Calculated properties

Neutral Cu_i in tetragonal YPt2Cu2 (I4/mmm) (supercell size: 25 atoms, reference: pure elements) was studied in GGA-PBEsol, where its formation enthalpy equals 0.49 eV.

In_Hg in orthorhombic CsLiHgSe2 (Cmme) (substitution level 1/6) was studied in r2SCAN+D3(BJ)-ATM, where its calculated maximum gap around the Fermi energy equals 1.571 eV and its calculated E_LUMO − E_HOMO equals 0.000 eV.

Within GGA-PBEsol, tetragonal ZrTi2In5(100) surface (I4/mmm) (film 10.6 angstroms in thickness) is found to have a work function φ of 4.14 eV.

rhombohedral PdNi3(11-20) surface (R-3m) (film 7.7 angstroms in thickness) was studied in HSE, where its work function φ equals 4.28 eV.